Calculated properties

Q: What does SCAN give for orthorhombic chromium vanadate (remark: not the ground state)?
A: The net magnetization is 0.50 μB per atom.

Task: estimate the r2SCAN result for Sr2NiGaO5 in Ima2.
Answer: net magnetization 0.11 μB per atom

Task: estimate the PBE result for NiAs-type chromium monotelluride (remark: not the ground state).
Answer: net magnetization 0.00 μB per atom
Measurements on it find a saturation moment per atom of 1.15 μB (NiAs type).

Q: What does PBEsol give for PtMnSb in I-4m2 (remark: not the ground state)?
A: The net magnetization is 0.00 μB per atom.
When PtMnSb (C1b, F-43m) is measured, the saturation moment per atom is 1.38 μB (0 K, slowly cooled from 850 C, ordered).

Task: estimate the WC result for Hf2ZrVO8 in Pmm2.
Answer: net magnetization 0.08 μB per atom

Q: What does LDA give for chromium disulfide (CrS2) in P-3m1 (remark: doubtful: the cells may be in different spin or electronic states, so their differences needn't come from the stated change)?
A: The net magnetization is 0.68 μB per atom.

Task: estimate the PBEsol result for RhCo in R-3m (uniaxial [0001] strain of +0.8%) (remark: doubtful).
Answer: net magnetization 1.06 μB per atom

Q: What does PBE give for cobalt(II) oxide (CoO) in I-4m2 (+2.4% [110]/[001] shear strain)?
A: The net magnetization is 0.00 μB per atom.

Q: What does PBE give for VPd3 in Fmmm?
A: The net magnetization is 0.00 μB per atom.

Task: estimate the PBEsol+U result for CsKMnF6 in F-43m.
Answer: net magnetization 0.33 μB per atom

Task: estimate the PBE result for SrFeNO2 in P4/mmm (biaxial ε∥ = -2%, (001) plane).
Answer: net magnetization 0.43 μB per atom

Q: What does r2SCAN give for ilmenite-type cobalt(II) titanate?
A: The net magnetization is 0.00 μB per atom.

Q: What does PBEsol give for FeNiO2 in C2/m (+2% biaxial strain in the (100) plane)?
A: The net magnetization is 0.00 μB per atom.

Task: estimate the HSE06 result for LiSrTiH6 in F-43m ([111] axis strained by -3%, remaining dimensions unchanged).
Answer: net magnetization 0.11 μB per atom

Q: What does LAK give for manganese silicon nitride (MnSiN2) in Pna21 (biaxial ε∥ = +0.5%, (010) plane)?
A: The net magnetization is 0.00 μB per atom.

Task: estimate the PBE result for Fe2Co2PdNi3 in Pmm2 (+4.5% shear strain between [100] and [010]).
Answer: net magnetization 1.39 μB per atom

Q: What does PBE give for TiVI6 in P-31m (+1% uniaxial strain along [0001])?
A: The net magnetization is 0.33 μB per atom.

Q: What does PBEsol give for MgFe2O4 in I41/amd?
A: The net magnetization is 0.00 μB per atom.
When MgFe2O4 (spinel, Fd-3m) is measured, the saturation moment per atom is 0.157 μB.

Task: estimate the PBEsol result for MgNi3O4 in R-3m ((11-20) in-plane biaxial strain of +2.4%, no out-of-plane cell relaxation).
Answer: net magnetization 0.00 μB per atom

Task: estimate the PBE+U result for CaEu2Zn8 in Immm.
Answer: net magnetization 1.34 μB per atom

Task: estimate the rSCAN result for SbVSe4 in P-6m2.
Answer: net magnetization 0.16 μB per atom

Task: estimate the PBE result for Mg7V in I4/mmm (biaxial ε∥ = +1.2%, (110) plane).
Answer: net magnetization 0.00 μB per atom

Task: estimate the PBE result for Cr4TiVC4 in C2/m (keeping the Cr4HfVC4 lattice).
Answer: net magnetization 0.33 μB per atom

Task: estimate the PBEsol+U result for CaFeSi2O6 in C2/c.
Answer: net magnetization 0.40 μB per atom